DFT results

* MgTiVP3O12 (Cc, no. 9): r2SCAN+U slope of Eg versus pressure -8.2 meV/GPa, computed hydrostatic deformation potential of the gap (dE_g/dlnV) 1.12 eV, computed aV (lowest direct gap) 1.16 eV, normalized volume derivative of the magnetic moment, (V/M)(dM/dV) 0.07, B 137 GPa
* UCl4F (I4/m, no. 87): r2SCAN+rVV10 magnitude of the U spin magnetic moment with spin-orbit coupling 0.91 μB